Calculations on BaMnFe4O8 in P31c with r²SCAN+U yield a volume per atom of 12.6 Å^3/atom.